Q: What does LAK give for CsKSn2P2 [P3m1] (2/2 SL)?
A: The hole conductivity effective mass (directional harmonic mean) is 0.450 mₑ.

Q: What does r2SCAN meta-GGA give for Hf2S2TeSe [P3m1] (1/1 SL)?
A: The density of electronic states g(E) within roughly 0.4 eV on either side of the Fermi level is 0.139 states/eV per atom.

Q: What does DFT (PBEsol) give for ordered ZnSe0.5S0.5 [Cm]?
A: The mean atomic volume is 21 Å³ per atom.

Q: What does DFT (PBE) give for BiSbSe3 [Cc]?
A: The electron band mass is 0.24 mₑ.

Task: estimate the DFT (PBE) result for a 2D form of WSSe (remark: doubtful).
Answer: E_vac − E_CBM 3.2 eV

Q: What does DFT (PBE) give for CrFeCN [P3m1] (2/2 SL)?
A: The magnetic moment per atom is 0.7 μB/atom.

Task: estimate the DFT (PBE) result for Sn4TeSSe2 [P4/mmm] (1/1 SL) (remark: doubtful: differences from other cells or methods may come from unequal k-meshes, smearings or other settings).
Answer: mean atomic volume 28 Å³ per atom

Q: What does PET-MAD-S 1.6 (machine-learned potential) give for HfZrCN [C2/m] (1/1 SL)?
A: The formation energy per atom is -1.6 eV atom⁻¹.

Task: estimate the DFT (PBEsol) result for Pb3CdTe2Se2 [P21/m] (2 + 2 superlattice).
Answer: mean atomic volume 29 Å³ per atom

Task: estimate the DFT (PBE) result for FeCoPt3PdNi2 [Pmm2] (2 + 2 superlattice).
Answer: formation energy per atom -0.1 eV atom⁻¹

Task: estimate the DFT (PBE) result for AlGaPSb [Pm] (1/1 SL).
Answer: elastic Debye temperature θ_D 323.1 K

Task: estimate the DFT (PBEsol) result for SnMoNi6 [Pmm2] (1/1 SL).
Answer: density of electronic states g(E) within roughly 0.4 eV on either side of the Fermi level 0.835 states/eV per atom

Q: What does rSCAN give for YAlSi [Cmcm] (remark: doubtful: it includes the strain energy of another functional's geometry)?
A: The formation energy per atom is -0.7 eV atom⁻¹.

Task: estimate the DFT (PBEsol) result for MnPtTeSe [Pmma] (1/1 SL) (remark: not the ground state).
Answer: formation energy per atom -0.1 eV atom⁻¹

Task: estimate the SevenNet-0 (machine-learned potential) result for In4AsPSb2 [Pm] (1/1 SL).
Answer: bulk modulus 38 GPa

Task: estimate the r2SCAN meta-GGA result for a sheet of InGaSSe (two layers, parallel, Se over S) (remark: doubtful).
Answer: valence band maximum below the vacuum level 6.5 eV

Task: estimate the DFT-LDA result for In2GaAlAs2P2 [Pmm2] (2/2 SL).
Answer: calculated density 4.763 g cm⁻³, nearest-neighbor distance averaged over all atoms 2.438 angstrom, unit-cell edge length a 4.043 angstrom, lattice parameter b 8.091 angstrom, unit-cell parameter c 11.47 angstrom and average distance d_avg from As to the 4 nearest atoms 2.509 angstrom

Task: estimate the r2SCAN meta-GGA result for InBN2 [P3m1] (remark: doubtful: it includes the strain energy of another functional's geometry).
Answer: formation energy per atom 0.1 eV atom⁻¹

Task: estimate the DFT (PBEsol) result for SiGeN2O [Cm] (1/1 SL) (remark: doubtful).
Answer: hole conductivity effective mass (directional harmonic mean) 2.946 mₑ

Task: estimate the DFT (PBE) result for ordered Mg0.5Zn0.5O [P3m1] (1/1 SL).
Answer: calculated density 4.114 g cm⁻³, nearest-neighbor distance averaged over all atoms 1.996 angstrom, unit-cell edge length a 3.300 angstrom, unit-cell parameter c 5.208 angstrom, average distance d_avg from Zn to the 4 nearest atoms 2.009 angstrom and average distance d_avg from Mg to the 4 nearest atoms 1.990 angstrom

Task: estimate the r2SCAN meta-GGA result for V3Mn3Sn2 [P-6m2] (remark: doubtful: it includes the strain energy of another functional's geometry).
Answer: formation energy per atom 0.1 eV atom⁻¹

Task: estimate the r2SCAN meta-GGA result for Zr4CN3 [C2/m].
Answer: density of electronic states g(E) within roughly 0.4 eV on either side of the Fermi level 0.283 states/eV per atom

Q: What does r2SCAN+rVV10 give for a 2D form of SbBiSeTe2 (double layer, interlayer rotation 180°, Te at the Se top site) (remark: doubtful)?
A: The valence band maximum below the vacuum level is 5.1 eV.

Q: What does PET-OMat-S (machine-learned potential) give for ZrHfTiPdSi4 [Pm] (1 + 1 superlattice)?
A: The formation energy per atom is -0.6 eV atom⁻¹.

Q: What does DFT (PBEsol) give for TaN [I41md]?
A: The formation energy per atom is -1.3 eV atom⁻¹.
In experiments on TaN (phase not stated), the formation enthalpy is -58.2 kcal/mol (298 K).

Task: estimate the HSE06@PBE result for a sheet of WS2 (two layers, parallel, S over S).
Answer: theoretical band gap 2.2 eV

Task: estimate the DFT (PBE) result for RbKCl2 [P4/mmm] (1 + 1 superlattice).
Answer: mean atomic volume 30 Å³ per atom

Task: estimate the DFT (PBE) result for Cs2TlInCl6 [Fm-3m] (1/1 SL).
Answer: hole conductivity effective mass (directional harmonic mean) 0.730 mₑ

Q: What does PBE+D3(BJ) give for a 2D form of TaS2 (parallel bilayer, S-on-S stacking)?
A: The unit-cell edge length a is 3.307 angstrom, the nearest-neighbor distance averaged over all atoms is 2.470 angstrom, the z_max − z_min of the atomic positions is 9.626 angstrom and the vertical separation of the two layer centers is 6.482 angstrom.

Q: What does DFT-LDA give for a 2D form of InGaSeTe (double layer, interlayer rotation 180°, Te at the In top site) (remark: doubtful)?
A: The E_vac − E_CBM is 4.7 eV.

Q: What does PET-MAD-S 1.6 (machine-learned potential) give for GaAlSbAs [Cm] (2 + 2 superlattice)?
A: The v_t (polycrystal) is 2.698 km s⁻¹ and the elastic Debye temperature θ_D is 301.5 K.

Task: estimate the revPBE result for Li2InAs [P4/mmm].
Answer: density of electronic states g(E) within roughly 0.4 eV on either side of the Fermi level 0.304 states/eV per atom